Computed values

With G0W0 with the Bethe-Salpeter equation (from r2SCAN), we obtain for Ba$_2$YAgO$_5$ in P4/mmm an energy of the lowest direct exciton by G0W0 and the Bethe-Salpeter equation of 2.80 eV and a computed binding energy of the exciton that the optical gap counts of 0.30 eV.
Calculations on CsNbO$_2$F$_2$ in Amm2 with G0W0 with the Bethe-Salpeter equation (from r2SCAN) yield an energy of the lowest direct exciton by G0W0 and the Bethe-Salpeter equation of 4.20 eV and a computed binding energy of the exciton that the optical gap counts of 1.64 eV.
Calculations on PbBiO2Br in I4mm with G0W0 with the Bethe-Salpeter equation (from r2SCAN) yield an energy of the lowest direct exciton by G0W0 and the Bethe-Salpeter equation of 3.06 eV and a computed binding energy of the exciton that the optical gap counts of 0.19 eV.
With G0W0 with the Bethe-Salpeter equation (from r2SCAN), we obtain for BiCl$_3$ in P6$_3$/m an energy of the lowest direct exciton by G0W0 and the Bethe-Salpeter equation of 4.45 eV and a computed binding energy of the exciton that the optical gap counts of 0.40 eV.
Calculations on TlBa2NbO6 in I4/m with G0W0 with the Wannier-Mott model (from r2SCAN) yield an energy of the lowest direct exciton by G0W0 and the Bethe-Salpeter equation of 3.59 eV.
With G0W0 with the Bethe-Salpeter equation (from r2SCAN), we obtain for KAuS2 in P4/mbm an energy of the lowest direct exciton by G0W0 and the Bethe-Salpeter equation of 2.16 eV and a computed binding energy of the exciton that the optical gap counts of 0.51 eV.
Calculations on K$_2$HfAs$_2$O$_6$ in R$\bar{3}$m with G0W0 with the Bethe-Salpeter equation (from r2SCAN) yield an energy of the lowest direct exciton by G0W0 and the Bethe-Salpeter equation of 5.44 eV and a computed binding energy of the exciton that the optical gap counts of 0.89 eV.
Calculations on β-NaFeO2-type MgSiN$_2$ with G0W0 with the Bethe-Salpeter equation (from r2SCAN) yield an energy of the lowest direct exciton by G0W0 and the Bethe-Salpeter equation of 6.43 eV and a computed binding energy of the exciton that the optical gap counts of 0.35 eV.
Calculations on Hg2TaOF5 in P1 with G0W0 with the Bethe-Salpeter equation (from r2SCAN) yield an energy of the lowest direct exciton by G0W0 and the Bethe-Salpeter equation of 4.77 eV and a computed binding energy of the exciton that the optical gap counts of 0.89 eV.
With G0W0 with the Wannier-Mott model (from r2SCAN), we obtain for CsCuCd2Se3 in Ama2 an energy of the lowest direct exciton by G0W0 and the Bethe-Salpeter equation of 0.34 eV.
With G0W0 with the Wannier-Mott model (from r2SCAN), we obtain for Mg$_3$Si$_2$Te$_6$ in P$\bar{3}$1c an energy of the lowest direct exciton by G0W0 and the Bethe-Salpeter equation of 2.50 eV.